First-principles data

1. a-Sc₂O₃, one Ar atom, at rest in the lowest-energy site of one cell, centered 1.22 Å from the nearest atom of the pristine glass, shortest contact Ar–O 2.65 Å: r2SCAN+rVV10 (remark: a learned potential made the glass; bonds of the glass change) Bader topological charge of Ar -0.04 e, max. atomic displ. (host atoms) 1.82 Å, distortion energy of the glass matrix 1.41 eV, deformation energy E_def remaining after guest removal 1.19 eV
2. gaseous CuCp2, name: bis(cyclopentadienyl)copper: G0W0@ωB97X-D3(BJ)//ωB97X-D3(BJ) (remark: not checked against measurements) IE of occupied level 1, numbered from the top with degenerate levels merged 7.2 eV, IE of occupied level 2, numbered from the top with degenerate levels merged 7.4 eV, IE of occupied level 3, numbered from the top with degenerate levels merged 8.2 eV, IE of occupied level 4, numbered from the top with degenerate levels merged 8.9 eV, IE of occupied level 5, numbered from the top with degenerate levels merged 9.6 eV, IE of occupied level 6, numbered from the top with degenerate levels merged 10.3 eV
3. β-Ga₂O₃ (space group C2/m), Hf-on-Ga substitution next to a Ga vacancy, charge 0, spin 1, on the Ga site with 4 O at a mean 1.84 Å and the Ga site with 4 O at a mean 1.84 Å, about C2h symmetry, nucleus: Ga with 4 O at 1.83 to 1.88 Å, 3.28 Å from the atom with the most spin, mean of 4 alike: DFT-HSE06 (remark: the isotropic part lacks core polarization) principal value of A(⁶⁹Ga) closest to zero -1.03 MHz, gallium-69 hyperfine parameter along the principal axis of second-strongest coupling -1.58 MHz, gallium-69 hyperfine parameter along the principal axis of strongest coupling -1.66 MHz
4. HfZrO₄ (space group Pc), La-on-Zr substitution next to H in an interstitial position, polar orthorhombic phase, Hf and Zr in alternate (001) planes, charge +1, spin 1/2, about C1 symmetry, nucleus: Zr with 7 O at 2.02 to 2.27 Å, 2.12 Å from the atom with the most spin: DFT-HSE06 (remark: a lower, rearranged state exists) quadrupolar coupling constant of ⁹¹Zr 36.8 MHz, EFG asymmetry parameter η 0.78, net unpaired spin inside the atomic Voronoi polyhedron -0.013 electrons, site-projected net spin of s character (PAW sphere) -0.003 electrons, atomic d spin population ρd (PAW sphere) -0.010 electrons
5. bare α-Al2O3(1-102), surface Al atom (bonded to 5 O, and to S of the adsorbate; 0.2 Å below the adsorbate-free surface's top heavy atom) beside intact adsorbed EtSH, coverage 0.82 per nm²: r2SCAN+rVV10 (remark: at best metastable, as a reacted form is lower) shortest Al–O bond length 1.78 Å, maximum bond distance r_max(Al–O) 2.04 Å, aluminum–sulfur bond distance to the adsorbate 2.44 Å
6. reactant complex of the gas-phase oxidative addition Rh(C2H4)Cp + HF → RhH(C2H4)CpF, total electron spin 0: r2SCAN-D4//ωB97X-D3(BJ) (remark: not checked against measurements) ΔH(298 K) relative to separated reactants -32.6 kJ/mol
7. amorphous multicomponent oxide with In, Ga and Zn cations in a mole ratio of 1:1:4, O atom (bonded to 2 In and 2 Zn; 2.69 Å from the defect) at interstitial H (charge -1; as H on metal; nearest metals Zn at 1.7 Å, In at 2.0 Å, Zn at 2.8 Å, In at 3.3 Å and Zn at 3.4 Å): DFT-r2SCAN (remark: such values missed their lab check; a learned potential made the glass; usually not the lowest form at this charge) ¹⁷O quadrupole coupling constant (C_Q) 3.05 MHz, EFG asymmetry parameter η 0.83
8. rock salt AlN with Sr on 4.17% of the cation sites and Hf on 4.17% of the cation sites, stress-free, one quasi-random Al44Sr2Hf2N48 cell: r2SCAN+rVV10 ECN of N 5.7, mean bond distance of N to its bonded neighbours 2.044 Å
9. clean GaN(10-10) surface, O atom (bonded to C, and to Ga of the surface) of intact adsorbed acetylacetone (enol), adsorption density 1.01 nm⁻²: r2SCAN+rVV10 (remark: at best metastable, as a reacted form is lower) length of the O–C bond 1.28 Å, O(adsorbate)-Ga(surface) bond distance 1.94 Å, vertical distance above the highest heavy atom of the adsorbate-free surface 1.8 Å
10. monoclinic HfO₂, S-on-O substitution next to a Sn-on-Hf substitution, charge +1, spin 1/2, on the O site with 3 Hf at a mean 2.08 Å, about C1 symmetry, nucleus: O with 2 Hf at 2.08 to 2.09 Å, 1 Sn at 2.22 Å and 1 S at 2.37 Å, 2.37 Å from the atom with the most spin: DFT-HSE06 (remark: this charge is never the stable one) ¹⁷O principal hyperfine coupling constant (smallest in magnitude) -0.49 MHz, ¹⁷O HFC principal value Aii (second largest in magnitude) 0.79 MHz, largest-magnitude principal value of the ¹⁷O hyperfine tensor -175 MHz, core correction A1c to the ¹⁷O Fermi-contact hyperfine coupling 50.5 MHz
11. amorphous InGaZnO4 with 6.9 OH per nm², band of the skeletal bend at Al bonded to two Cl and two O (mixed with the In-O stretch of OH bonded to Al and In; one mode per cell) at the reacting site before the step O-H* + O-AlCl2* → (O)2AlCl* + HCl (earlier: AlCl3 monomer binds at O-H and loses Cl as HCl), 1.2 nm² cell: r2SCAN+rVV10 (remark: such values missed their lab check in r2SCAN+rVV10; one small patch, and a learned potential made the glass; other bonds also changed, which the equation doesn't show; less sure, as it couples to atoms that were held) harmonic vibrational wavenumber ν̃ 450 cm⁻¹
12. H-Si(100) surface (2×1, 1 H on each dimer atom), etch step (*Si)2(*SiH)CH + H2O2(g) → (*Si)(*SiH)CH(OH) + *Si(OH) (H2O2 breaking the C-Si back bond; C in place of the reacting Si atom), 1.18 nm² slab model: rev-vdW-DF2//r2SCAN+rVV10 (remark: not checked against measurements) E(product) − E(separated reactants) -2.59 eV